Calculated properties

Ni<sub>3</sub>AgCu<sub>2</sub>Au<sub>2</sub> intermetallic (No. 160)
functional: DFT (LDA)
density of electronic states g(E) within roughly 0.2 eV on either side of the Fermi level: 0.830 states/eV per atom

Ti<sub>3</sub>Mo intermetallic (No. 71)
functional: DFT (r2SCAN)
cell parameter a: 3.198 Å
unit-cell parameter b: 4.569 Å
c-axis lattice parameter: 9.119 Å
volumetric mass density: 5.971 g/cc
mean nearest-neighbour (NN) spacing: 2.643 Å
d<sub>min</sub>(Mo–any atom): 2.594 Å

Hf2PtGe (P21/m), +1% biaxial strain in the (001) plane
functional: DFT (r2SCAN)
cell parameter a: 5.461 Å
unit-cell parameter b: 3.882 Å
c-axis lattice parameter: 7.641 Å
volumetric mass density: 13.62 g/cc
mean nearest-neighbour (NN) spacing: 2.684 Å
shortest center-to-vertex distance in the Ge coordination polyhedron: 2.627 Å

CrMg<sub>6</sub> intermetallic (No. 225)
functional: DFT (r2SCAN)
remark: not the ground state
formation energy from the elements: 0.21 eV/atom